Simulation summary

compound, symmetry, method, remark, heat of formation [eV atom⁻¹]
monoclinic ordered WSe₁.₂₅Te₀.₇₅, Cm, r2SCAN+rVV10, doubtful: it includes the strain energy of another functional's geometry, -0.38